At the PBEsol level, Sn2OFI (space group Cmme) shows a mean electronic relative permittivity of 7.455 and a long-wavelength refractive index (mean over directions) of 2.731. At the PBEsol level, WC-type HfS (space group P-6m2) (+2.4% biaxial strain in the (11-20) plane, other dimensions held) shows a density of states within about 0.2 eV of the Fermi level of 0.064 states/eV per atom, an energy relative to the unstrained cell of 22.29 meV/atom and a mean in-plane stress, positive in tension of 8.511 GPa. According to PBEsol, RhAuAg<sub>4</sub> (space group Pmmm, #47) has a net moment of 0.07 μB per atom. At the r2SCAN level, Sn<sub>7</sub>Ge (space group Cm, #8) (at 2 GPa) shows a calculated band gap of 0.00 eV. At the PET-MAD-S 1.6+D3(BJ) (machine-learned potential) level, B<sub>2</sub>ClBr<sub>5</sub> (space group Pm, #6) shows an energy of formation of -0.85 eV per atom. At the HSE06 level, Al<sub>3</sub>BN<sub>4</sub> (space group P-43m, #215) shows a lowest optical phonon at the zone centre (negative if imaginary) of 348.5 cm⁻¹. According to rVV10, SnTa<sub>2</sub>S<sub>4</sub>Se<sub>2</sub> (space group C2/m, #12) has a density of states within about 0.2 eV of the Fermi level of 0.238 states/eV per atom, a shear modulus (Hill average) of 21.85 GPa, a Young's modulus (Hill average) of 55.42 GPa and a Poisson's ratio (Hill average) of 0.268. At the r2SCAN level, Rb<sub>4</sub>Au<sub>4</sub>Se<sub>2</sub>TeS (space group Imm2, #44) (at 2 GPa) shows a lattice constant a of 6.624 Å, a lattice constant b of 13.24 Å, a lattice constant c of 8.286 Å, a density of 6.615 g/cm³, a mean distance to the nearest neighbour of 2.731 Å and a shortest distance from Te to its first shell of neighbours of 2.580 Å. According to SOGGA, trigonal barium disilicide (+0.75% biaxial strain in the (10-10) plane) has a lowest optical phonon at the zone centre (negative if imaginary) of 145.5 cm⁻¹. At the HSEsol level, Rh<sub>3</sub>Pd<sub>3</sub>Zn<sub>3</sub>InGa<sub>2</sub> (space group Cmm2, #35) (at 4 GPa) shows a density of states within about 0.4 eV of the Fermi level of 0.240 states/eV per atom. According to r²SCAN+D3(BJ), BiSb<sub>3</sub>Te<sub>4</sub>Br<sub>4</sub> (space group Cm, #8) has a density of 5.617 g/cm³, a mean distance to the nearest neighbour of 2.963 Å, a lattice constant a of 14.51 Å, a lattice constant b of 8.414 Å, a lattice constant c of 8.264 Å and a β of the conventional cell of 124.6 °. According to MACE-MPA-0+D3(BJ) (machine-learned potential), MgZn<sub>3</sub>Se<sub>4</sub> (space group P-43m, #215) (remark: without LO-TO splitting) has a top optical phonon of 290 cm⁻¹. At the CHGNet 0.3.0 (machine-learned potential) level, RuB (space group P63/mmc) shows a volume of 10.2 Å³ per atom. At the r2SCAN level, Hf<sub>3</sub>Fe<sub>2</sub>Ni (space group P4/mmm, #123) (+2% uniaxial strain along [100]) shows a density of states within about 0.2 eV of the Fermi level of 0.791 states/eV per atom, an energy relative to the unstrained cell of 4.606 meV/atom and a uniaxial stress, positive in tension of 4.588 GPa. According to GLLB-SC, B<sub>3</sub>As<sub>2</sub>Sb (space group I-4m2, #119) (at 2.5 GPa) has a calculated band gap of 1.21 eV. At the PET-OMat-S (machine-learned potential) level, PdNi<sub>2</sub>Ge<sub>4</sub> (space group R-3m, #166) (+4.5% biaxial strain in the (0001) plane) shows a lowest optical phonon at the zone centre (negative if imaginary) of 54.87 cm⁻¹. At the PBEsol level, Ti<sub>3</sub>MoSi<sub>2</sub> (space group P-3m1, #164) (on the lattice of Ti3MoAl2) shows a resistivity at 300 K of 88.7 μΩ cm. At the HSE06 level, SbInSe<sub>2</sub> (space group Cm, #8) shows a calculated smallest direct gap of 0.723 eV and a hole mass (harmonic mean over directions) of 0.280 m_e. At the HSE06 level, Cd4ZnSTe4 (space group R3m) shows a lattice constant a of 4.483 Å, a lattice constant c of 55.12 Å, a density of 5.492 g/cm³, a mean distance to the nearest neighbour of 2.699 Å, a shortest distance from Zn to its first shell of neighbours of 2.660 Å and a longest distance from Zn to its first shell of neighbours of 2.712 Å. According to HSE06, Sc<sub>2</sub>Ni<sub>2</sub>Pb (space group Immm, #71) has a calculated band gap of 0.00 eV. According to PBEsol+DMFT, HfNi<sub>3</sub> (space group Pm-3m, #221) has a largest lasting moment of a d shell in the paramagnet of 0.035 μB, a largest instantaneous moment of a d shell of 1.015 μB and a mass enhancement of the quasiparticles of 1.129. According to rVV10, tantalum diselenide (TaSe<sub>2</sub>) (space group R-3m, #166) has a lattice constant a of 3.525 Å, a lattice constant c of 19.43 Å, a density of 8.071 g/cm³ and a mean distance to the nearest neighbour of 2.633 Å. In experiments on TaSe2 (R-3m), a = 3.428, c = 19.1 Å (3R, phase reported at Ta excess x 0.03-0.25) and the density is 8.593 g/cm³ (CdCl2 type, powder, X-ray density). At the HSE06 level, marcasite-type ruthenium dinitride (at 9 GPa) (remark: without LO-TO splitting) shows a top optical phonon of 1092 cm⁻¹. At the optPBE-vdW level, MgScPt (space group I4mm, #107) (on the lattice of MgScNi) shows a lowest optical phonon at the zone centre (negative if imaginary) of 168.0 cm⁻¹.